Calculated properties

With HSE, we obtain for AlGa2ScO6 (R3) (remark: doubtful: it includes the strain energy of another functional's geometry) a ΔE_mix vs. R3 Ga3AlO6 and R3 Sc3AlO6 of 12.68 meV per atom. Calculations on a (010) slab of Rh2O3(II)-type In2O3 (film thickness 11.0 Å) with PBE0@PBE yield a theoretical direct gap Eg,dir of 2.330 eV. Experimentally, bulk In2O3 (cubic, Ia-3) has a band gap of 2.8 eV (direct). Calculations on a N_O center (site 2 of 3) in TiGe3O8 (C2/m) (6.25% N doping) with GGA-PBEsol yield an a-axis length of 8.976 Å, a b-axis length of 5.852 Å, a cell parameter along the c axis of 4.486 Å, a mean dopant-site bond length (CN = 3) of 1.939 Å and a relative change in mean atomic volume of 0.791 %. Calculations on a (11-20) slab of Bi2AuAgBa2 (P-6m2) (film thickness 5.0 Å) with GGA-PBEsol yield an ionization potential (IP) of 3.31 eV. With r²SCAN, we obtain for the (0001) surface of beta-Si3N4 (P63/m) (5.8 Å film) a CBM depth below vacuum of 3.55 eV. As measured, Si3N4 (amorphous) has an electron affinity of 2.1 eV. Calculations on ordered Si0.5Ge0.25Sn0.25 (P3m1) with r²SCAN yield an enthalpy of formation of 0.15 eV atom⁻¹. With PBE+D3(BJ), we obtain for a (11-20) slab of CdBeSSe (R3m) (film thickness 7.7 Å) an ionization potential (IP) of 6.05 eV. Calculations on a Tl_Cd center (site 1 of 2) in ordered Cd0.4Zn0.6S (Cm) (1 out of 6) with GGA-PBE (remark: doubtful: the moment doesn't fit the electron count, so bands are partly filled on this k-mesh) yield a total spin moment per cell of 0.778 Bohr magnetons and a highest spin magnetic moment among all atomic sites of 0.128 Bohr magnetons. With GGA-PBEsol, we obtain for a neutral V_Al center (site 2 of 4) in Al5Ti3 (Pmmm) (supercell of 32 atoms) a mean outward displacement of first-shell atoms from the defect site of -0.022 Å and a largest displacement of a host atom of 0.086 Å. Calculations on PtNiGe (Pmmn) with MACE-MPA-0 (machine-learned potential) (remark: without LO-TO splitting) yield an ω_max(Γ) of 251 cm-1. Calculations on a (111) slab of fluorite CdF2 (Fm-3m) (film thickness 9.5 Å) with GGA-PBE yield an ionization potential (IP) of 8.28 eV. In the lab, CdF2 (Fm-3m) shows an ionisation energy of 11.7 eV (photoemission threshold, Ar-sputtered and annealed surface, UPS). Calculations on an As_Se center (next to 3 Sn) in a sheet of Sn2TiSe6 (1 out of 18) with GGA-PBE yield an energy of substitution of 1.32 eV.